| Formula | Space group | System | Functional | Result |
|---|---|---|---|---|
| Mn2FeAl (112) surface | Imm2, #44 | slab: large | BEEF-vdW, on RPBE's structures | energy of adsorption Ead of hydrogen at the BEEF-vdW level -0.79 eV; energy of adsorption Ead of nitrogen at the BEEF-vdW level -0.96 eV; E_ads(H) − E_ads(N) (BEEF-vdW) 0.17 eV |
| Ni7RhAs7Se8S | P1 | (100) surface | BEEF-vdW, on RPBE's structures | energy of adsorption Ead of hydrogen at the BEEF-vdW level -0.09 eV |
| TiGaAl2 | I4/mmm | (112) surface, slab: large | BEEF-vdW, on RPBE's structures | energy of adsorption Ead of hydrogen at the BEEF-vdW level -0.30 eV; energy of adsorption Ead of nitrogen at the BEEF-vdW level -1.39 eV; E_ads(H) − E_ads(N) (BEEF-vdW) 1.08 eV |
| Pd3PtB2 (110) surface | P2_1, #4 | slab: large | BEEF-vdW, on RPBE's structures | energy of adsorption Ead of hydrogen at the BEEF-vdW level -0.27 eV; energy of adsorption Ead of sulfur at the BEEF-vdW level -0.87 eV; E_ads(H) − E_ads(S) (BEEF-vdW) 0.59 eV |